At the one-shot HSE06 on r2SCAN+rVV10 orbitals and geometries level, a free-standing Hf₀.₅Zr₀.₅O₂ slab (parent phase: monoclinic P21/c, orientation: (011), cation layers: 8) (alternating Hf and Zr planes, -3% biaxial strain, clean surfaces) (remark: not checked against measurements) shows a surface energy (mean of both faces, relative to the equally strained crystal) of 1.5 J/m2, an energy relative to the bulk monoclinic (P21/c) phase without strain of 494.8 meV per cation and an energy of the equally strained crystal that it was cut from relative to the bulk monoclinic (P21/c) phase without strain of 76.1 meV per cation.
At the LC-ωPBE-D3(BJ)/SMD//B3LYP-D4 level, the cleavage of the Si–Si bond in the Si cluster model Si(SiH₃)₂F-SiH₃ by aqueous HF₂⁻ (associative pathway, 3 additional explicit waters, etchant concentration 1 mol/L) (remark: this method missed its lab check; B3LYP-D4 and ωB97M-V disagree, so the saddle may be misplaced) shows a Gibbs energy barrier at 25 °C (largest rise from the reactants or any minimum reached first) of 96.1 kJ/mol and a log10 of the Eyring rate per bond in s⁻¹ (25 °C, 1 mol/L of etchant) of -4.0.
At the ωB97M-V/SMD//B3LYP-D4 level, the second intermediate in the aqueous cleavage of the Si-N bond of Si(OH)2F-NHSiH3 (a cluster model of silicon nitride) by HF (3 further explicit waters, etchant at 1 mol/L, associative path; at this point: adduct) shows a Si-N Wiberg bond order (bond to the leaving group) of 0.41, an intrinsic atomic orbital charge on the central Si of 1.96 e and an intrinsic atomic orbital charge on the leaving N of -0.94 e.
At the rev-vdW-DF2//r2SCAN+rVV10 level, the reaction CF3C2H4SH → C3H4F3S* + H* (by S-H scission) on OH-terminated amorphous Al₂O₃ (7.2 OH nm⁻²) (slab cell with a surface area of 1.11 nm²) (remark: r2SCAN+rVV10 missed its lab check on barriers; a lower path may exist; one patch of a glass that a learned potential made; the slab has a lower form) shows an activation barrier (from the adsorbed state) of 0.80 eV and a transition-state energy (relative to the separated reactants) of -0.05 eV.
According to r2SCAN+rVV10, one HF molecule in amorphous SiBCN with 8% H (modelled as Si28B24N54C8H10) (at one cell's lowest site, centred 1.91 Å from the nearest atom of the undisturbed glass, closest contact H to N 1.51 Å, at rest) (remark: the glass is a bond-switching model; for the intact gas, which may also react with the glass) has a Bader charge of the molecule of -0.11 e, a bond length in the molecule of 1.023 Å, a largest displacement of an atom of the glass of 0.29 Å and a strain energy of the glass of 0.15 eV.
According to r2SCAN, Sn at the Σ5 (210)[001] symmetric tilt grain boundary in bcc Mo (substituting for Mo on the boundary plane, one solute atom per 0.89 nm²) (remark: this method missed its lab check) has a segregation energy from a substitutional site in bulk Mo (negative if bound) of -0.37 eV.
According to rev-vdW-DF2, the reaction Al(Me-amd)Cl* → AlCl* + Me-amd* on Al-terminated θ-CuAl2(001) (Me-amd: N,N'-dimethylacetamidinate) (remark: this method missed its lab check; the saddle has no imaginary mode on a rigid slab) has an activation barrier from the adsorbed reactant of 0.53 eV.
According to DD-RSH-CAM, a Fe atom occupying an Al lattice site in InAl₇N₈ (Cm) (alloy with ordered site occupancy, 2a crystallographic site with 4 adjacent nitrogen atoms, 1.91 Å away on average) (remark: this method missed its lab check) has a highest stable charge of 1 e and a lowest stable charge of -1 e.
According to HSE06 (partly with r2SCAN force constants) + T-matrix and Boltzmann transport, the As interstitial in C (Fd-3m) (net charge: +1, unpaired electrons: 2, free-carrier scattering omitted) (remark: the same calculation in r2SCAN missed its lab check on dopants that give free carriers; leaves out scattering by the defect's spin or reorientation; from a small supercell, whose images affect the defect strongly) has a lattice thermal conductivity at 300 K (1e17 defects/cm³) of 2570 W/(m K), a lattice thermal conductivity at 300 K (1e18 defects/cm³) of 2270 W/(m K), a lattice thermal conductivity at 300 K (1e19 defects/cm³) of 1320 W/(m K) and a lattice thermal conductivity at 300 K (1e20 defects/cm³) of 413 W/(m K).
According to HSE06, an O vacancy in amorphous In-Ga-Zn oxide (In:Ga:Zn = 1:1:2) (162-atom sample no. 8, Fermi level at the conduction band minimum, against ½O2) (remark: a learned potential made the glass; not checked against measurements) has a formation energy at the most stable site (charge +2) of 2.46 eV and a formation energy at the most stable site (charge 0) of 2.47 eV.
At the r2SCAN+rVV10 level, the reaction HfCp(NMe2)3 → Hf(C5H5)(NMe2)2* + NMe2* (HfCp(NMe2)3 = (cyclopentadienyl)tris(dimethylamido)hafnium) at a full inhibitor layer of butylamine (bound by BuNH2 → C4H10N* + ½ H2; 2.5 per nm²) on clean Ru(0001) (slab cell with a surface area of 1.57 nm²) (remark: an unconfirmed saddle; the inhibitors move aside, over an unknown barrier) shows a reacting Hf-N distance at the transition state of 3.28 Å and a reacting N-Ru distance at the transition state of 2.45 Å.
According to HSE06 on r2SCAN geometries, an O atom (of a hydroxyl; neighbours In at 2.16 Å (which has 5 O), In at 2.33 Å (5 O), In at 2.34 Å (6 O); H at 0.967 Å; 0.97 Å from the defect) at interstitial H (charge +1; as a hydroxyl; nearest metals In at 2.7 Å, In at 2.7 Å, In at 2.7 Å, In at 2.8 Å and In at 2.9 Å) in In₂O₃ in the amorphous state (remark: such values missed their lab check; a learned potential made the glass) has a quadrupole coupling C_Q of ¹⁷O of -6.32 MHz and a field-gradient asymmetry η of 0.12.
At the r2SCAN on r2SCAN+rVV10 geometries level, intact adsorbed TaCl5 on dehydrated a-SiO₂ surface carrying free OH groups (1.4 per nm²) alongside strained, exposed Si atoms (0.69 nm⁻² coverage) (remark: one small patch, and a learned potential made the glass; the surface is metastable, as it has a lower form; at best metastable, as a reacted form is lower; a bond of the surface opens) shows a shift of the vacuum level by the adsorbate (relative to the adsorbate-free surface) of 1.53 eV.
At the r2SCAN level, an O atom (bonded to 2 In and 2 Zn at 1.94 to 2.18 Å) in a-InGaZnO₄ (cooling rate 270 K/ps) (undefected host, quenched structure no. 6) (remark: such values missed their lab check; a learned potential made the glass) shows a quadrupole coupling C_Q of ¹⁷O of 2.50 MHz and a field-gradient asymmetry η of 0.61.
At the BEEF-vdW on rev-vdW-DF2 geometries level, an ordered monolayer of the carboxylic acid C11H5F17O2 (R-COOH → RCOO* + ½ H2, R = 1H,1H,2H,2H-perfluorodecyl) on clean W(110) (molecular coverage 3.54 nm⁻², 1 per periodic cell) (remark: not checked against measurements) shows a work function of the uncoated surface of 5.06 eV.
At the rev-vdW-DF2 level, the band of the antisymmetric Si-N stretch of NH bonded to two Si (one mode per cell) at the reacting site after the step N-H* + SiMe2(NMe2)2 → N-SiMe(NMe2)2* + CH4 on β-Si₃N₄(0001) with 6.0 NH₂/nm² and 6.0 NH/nm² (A_cell = 1.5 nm²) (remark: such values missed their lab check in r2SCAN+rVV10; the product may have lower forms) shows a harmonic wavenumber of 908 cm-1.
According to r2SCAN with semicore states, a Zn atom (bonded to 4 O at 1.93 to 2.09 Å) in amorphous multicomponent oxide with In, Ga and Zn cations in a mole ratio of 4:2:3 (undefected host, quenched structure no. 4) (remark: such values missed their lab check; a learned potential made the glass) has a quadrupole coupling C_Q of ⁶⁷Zn of 22.1 MHz.
According to HSE06, a Pt atom occupying a Ga lattice site in wurtzite GaN (P6₃mc) (charge 0, spin 3/2, about C3v symmetry, nucleus: Ga with 4 N at 1.95 to 1.96 Å, 5.17 Å from the atom with the most spin) (remark: the isotropic part lacks core polarization) has a principal ⁶⁹Ga hyperfine value (smallest in size) of -1.61 MHz, a principal ⁶⁹Ga hyperfine value (middle in size) of -2.07 MHz and a principal ⁶⁹Ga hyperfine value (largest in size) of -2.07 MHz.
At the r2SCAN+rVV10 level, an isolated slab with 12 metal-atom layers built from bulk P42/nmc HfO₂ in the (001) orientation (indices defined for lattice constants 3.6, 3.6, 5.2 Å, nothing adsorbed) (remark: not checked against measurements; the k-mesh can miss a band edge) shows an ionisation energy (mean of both faces) of 7.68 eV, an electron affinity (mean of both faces) of 3.43 eV and a computed band gap (counting any surface states) of 4.2 eV.
According to LDA, wurtzite Al₀.₇₅Sc₀.₂₅N with Be on 4.17% of the cation sites and O on 4.17% of the anion sites (zero external stress, single Al₃₄Sc₁₂Be₂N₄₆O₂ SQS cell, concerted ferroelectric switching via layered hexagonal geometry) (remark: not checked against measurements) has a switching barrier of 81.6 meV per formula unit, an energy of the reversed state relative to the start, with the dopants left in place of 5.4 meV per formula unit and a spontaneous polarization (half the charge switched along c) of 114.2 μC/cm².
According to PBEsol ΔSCF on r2SCAN+rVV10 geometries, a Hf atom (bonded to 4 F, and to 2 Cu of the surface) of intact adsorbed HfF4 on clean Cu(111) (1.14 nm⁻² coverage) (remark: not checked against measurements; less sure for a transition metal in a compound) has a core-level Hf 4f7/2 binding-energy shift (relative to Hf bonded to 4 F in gaseous HfF4, after adding the adsorbate-free surface's work function) of -3.66 eV.
According to DD-PBE0 on HSE06 geometries, a vacancy of Ge next to interstitial F in diamond-cubic Ge (Fd-3m) (at the measured lattice, charge -2, spin 1/2, about C1 symmetry, nucleus: Ge with 4 Ge at 2.46 to 2.52 Å, 2.52 Å from the atom with the most spin) (remark: probably depends on the cell's size; sensitive to the k-mesh; rough, as it's sensitive to the k-mesh; the isotropic part lacks core polarization) has an isotropic ⁷³Ge hyperfine coupling a of -19.6 MHz and an axial ⁷³Ge hyperfine coupling b (A∥ = a + 2b) of -2.47 MHz.
According to r2SCAN+rVV10 + harmonic transition-state theory on rescaled r2SCAN geometries and vibrations, Cl migration by the interstitial mechanism in TiN (Fm-3m) (at rest Cl takes a site of N and pushes that atom out, under 1 bar of Cl2, as if the solution stayed dilute and no compound formed) (remark: not checked against measurements; the small cell strains the interstitial, raising its energy; the small cell strains the saddle, raising its energy) has a log10 of the permeability in atoms/(m s) (100 °C) of -134.1, a log10 of the permeability in atoms/(m s) (400 °C) of -66.5 and a log10 of the permeability in atoms/(m s) (800 °C) of -35.2.
According to r2SCAN+rVV10//rev-vdW-DF2, SiH2Cl2 adsorbed on Ru/Si-terminated CsCl-type RuSi(110) (remark: the same calculation in rev-vdW-DF2 missed its lab check on binding energies; some starts fell apart, so it may be short-lived) has a harmonic free energy of adsorption at 10 Pa (200 °C) of -0.67 eV, a harmonic free energy of adsorption at 10 Pa (300 °C) of -0.41 eV and a harmonic free energy of adsorption at 10 Pa (400 °C) of -0.16 eV.
At the LDA level, a parallel bilayer of SnSe2 on GaSe in AbbA AbC stacking (sites labeled bottom to top, uppercase for anions and lowercase for cations, strained to the same lattice parameter) (remark: not checked against measurements) shows an energy relative to AbbA BcA stacking of 68.48 meV per unit cell, an interlayer spacing between the facing atomic planes of 3.737 Å and an electrostatic potential step (vacuum above minus below) of -79.1 mV.
At the PBE0-D3(BJ)//ωB97X-D3(BJ) level, gaseous V(NH2)4⁻ (triplet, anion of: tetraamidovanadium) (remark: the singlet is spin-contaminated, so the true gap is probably about twice this) shows an electronic energy of the singlet relative to the triplet of 0.53 eV.
At the r2SCAN+rVV10 level, a free-standing (101) film of 5 cation layers cut from tetragonal (P42/nmc) ZrO2 (indexed on a 3.6 × 3.6 × 5.2 Å cell, with 1 HCl taken up on each face per 45 Å² cell) (remark: not checked against measurements; sensitive to the arrangement of H) shows a magnitude of the difference between its faces' vacuum levels of 0.01 eV and a change in ionisation energy from the bare film (from the bulk band edge, mean of both faces) of 0.56 eV.
At the r2SCAN + a wind-force scattering model level, the jump of one host Mo atom into a neighboring Mo vacancy in Al8Mo3 (C2/m) (3.63 Å jump with fractional vector 0, -1, 0, from the 2a Mo site to an equivalent one, cell with β = 101°) (remark: this method missed its lab check; may be far off, as the crystal has few carriers; rough, as the atom's moment jumps along the path; not relaxed in its magnetic state; another atom leaves its site on the way; its sign is often wrong in transition metals) shows an electron-wind coefficient K, the wind's effective charge times the resistivity (negative if pushed along the electron flow) (current along the jump) of 1720 μΩ cm.
At the r2SCAN+rVV10 level, Mg-substituted polar orthorhombic HfO₂ with Mg on 3.12% of cation sites and 1.56% of the O sites vacant to compensate it ((111) film, 0% biaxial strain, Hf₃₁MgO₆₃ SQS cell, homogeneous polarization switching via the tetragonal phase) (remark: the tetragonal structure is distorted) shows a volume per cation site (at the transition state) of 33.09 Å³ and a computed band gap (at the transition state) of 4.7 eV.
According to one-shot HSE06 on r2SCAN+rVV10 orbitals and geometries, a substrate-free film of 6 cation layers cut parallel to (10-10) from a wurtzite-type AlN crystal (P63mc) (after in-plane lattice relaxation, areas referred to the as-cut slab, bare surfaces) (remark: not checked against measurements; the k-mesh can miss a band edge) has an ionisation energy (mean of both faces) of 6.42 eV, an electron affinity (mean of both faces) of 2.46 eV and a computed band gap (counting any surface states) of 4.0 eV.
At the r2SCAN level, NiAs-type NiBi (remark: not checked against measurements) shows a Fermi surface area summed over both spins of 33.8 Å⁻², a mean Fermi velocity of 7.60 ×10⁵ m/s and a density of states at the Fermi level of 0.657 states/(eV atom).
According to HSE06 on r2SCAN+rVV10 geometries, 180° domain wall on (010) in ferroelectric orthorhombic Pca2_1 Hf₀.₅Zr₀.₅O₂ with F substituted for O at the wall (cation layers stacked alternately along c, same tetragonal pattern and aligned polar layers across the wall, defect (q = +1) at nonpolar parent site (0.25, 0.75, 0.25), O site of coordination number 3, one defect for every 53 Å² of wall) (remark: not checked against measurements; uncorrected for its images' field, which can attract the wall) has a binding energy to the wall (positive if they attract) of -0.003 eV and a size of its energy difference between the two domains of 0.013 eV.